Calculated properties

HfAuGa2 (P4/mmm), 197Au Mössbauer spectrum | r2SCAN | Au quadrupole splitting 1.95 mm/s | zz component of the Au electric-field-gradient tensor in its principal axis system 18.4 ×10²¹ V/m² | electric field gradient asymmetry η at the gold nucleus 0.00
Gd2YMg3RhIr2 (Amm2), Ir-193 Mossbauer data | r2SCAN | Ir quadrupole splitting 2.29 mm/s | zz component of the Ir electric-field-gradient tensor in its principal axis system 14.8 ×10²¹ V/m² | electric field gradient asymmetry η at the iridium nucleus 0.19
CaAuGa (Pnma), 197Au Mössbauer spectrum | r2SCAN | Au quadrupole splitting 2.11 mm/s | zz component of the Au electric-field-gradient tensor in its principal axis system 19.3 ×10²¹ V/m² | electric field gradient asymmetry η at the gold nucleus 0.43
Mg8Ir2Zn (C2/m), Ir-193 Mossbauer data | r2SCAN | Ir quadrupole splitting -1.18 mm/s | zz component of the Ir electric-field-gradient tensor in its principal axis system -7.65 ×10²¹ V/m² | electric field gradient asymmetry η at the iridium nucleus 0.05
La4AuGa (P21/m), Au-197 Mossbauer data | r2SCAN | Au quadrupole splitting 3.04 mm/s | zz component of the Au electric-field-gradient tensor in its principal axis system 28.5 ×10²¹ V/m² | electric field gradient asymmetry η at the gold nucleus 0.18
Ca2IrPt3Al4 (P-4m2), Ir-193 Mossbauer data | r2SCAN | Ir quadrupole splitting 2.79 mm/s | zz component of the Ir electric-field-gradient tensor in its principal axis system 18.1 ×10²¹ V/m² | electric field gradient asymmetry η at the iridium nucleus 0.00
CuZnAuF6 (C2/c), Au-197 Mossbauer data | r2SCAN | Au quadrupole splitting -2.35 mm/s | zz component of the Au electric-field-gradient tensor in its principal axis system -21.6 ×10²¹ V/m² | electric field gradient asymmetry η at the gold nucleus 0.40
Pt3AuB (C2/m), Au-197 Mossbauer data | r2SCAN | Au quadrupole splitting 1.24 mm/s | zz component of the Au electric-field-gradient tensor in its principal axis system 11.7 ×10²¹ V/m² | electric field gradient asymmetry η at the gold nucleus 0.00